Computed values

[r2SCAN+rVV10] Na2CuSbCl6 (R3, #146): maximum electromechanical coupling coefficient k_t² = 4.1 %, d_33,max = 16.3 pC/N, piezoelectric coefficient e_33 along the direction of its maximum = 0.27 C/m2, highest longitudinal piezoelectric g constant = 230.0 mV m/N, hydrostatic piezoelectric coefficient d_h = 6.9 pC/N, max. piezoelectric shear coefficient d_shear = 20.2 pC/N
[r2SCAN] CuSbS2 (Pnma, #62): ΔE_f = -0.3 eV atom⁻¹ [experimental value: formation enthalpy -119 kJ/mol, or -0.308 eV/atom (298 K, EMF)]
[r2SCAN] YIrP (P-6m2, #187): hyperbolic window width ΔE = 0.26 eV, C*_ab = 19, CIE 1976 lightness (L*) = 78, red–green coordinate a* = 0.00, color coordinate b* = 19, lowest plasma energy ħω_p over all polarisations = 2.77 eV
[r2SCAN] Cs2Ni3S4 (Fddd, #70): computed E_gap = 1.2 eV